{"formula": "R-3c LaAlO₃(01-12)/Fm-3m Pt(100)", "xc": "r²SCAN+rVV10", "remark": "this method missed its lab check", "bulk-crystal DC dielectric constant of the film material in the thickness direction": 25.7, "bulk ε∞ of the film material along the surface normal": 4.44}
{"formula": "Ni3Si on Si(001), with segregated P", "xc": "r2SCAN meta-GGA", "specific interfacial energy [J/m^2]": 0.67}
{"formula": "F-43m AlAs(100) on top of P-4m2 Ga₂AsP(001) [zincblende (100)], fit 4", "xc": "r²SCAN+rVV10", "remark": "not checked against measurements", "valence band step from the substrate to the film [eV]": -0.35, "conduction band step from the substrate to the film [eV]": -0.07}
{"formula": "Fd-3m LaMg₂(111)/R-3m Ca₂Pt₃O₈(0001)", "xc": "r²SCAN+rVV10", "shortest nearest-neighbor distance across the interface [angstrom]": 1.98}